rev-vdW-DF2 gives Cu2PbSe2Te (Imm2, no. 44) a near-Fermi-level density of states (DOS, window half-width ≈ 0.2 eV) of 0.625 states/eV per atom.

TASK gives In3AlN2As2 (Pm, no. 6) a near-Fermi-level density of states (DOS, window half-width ≈ 0.2 eV) of 0.022 states/eV per atom.